Q: What does DFT (PBE) give for the (0001) surface of Mo2 Nb1 (space group P-3m1, No. 164) (5.6 Å film)?
A: The vacuum work function is 3.8 eV.

Task: estimate the r2SCAN meta-GGA result for a neutral Zn_Cd center (site 3 of 3) in Cd3 Mg1 O6 Zn2 (space group P3m1, No. 156) (48-atom cell, from the pure elements).
Answer: formation energy -1.1 eV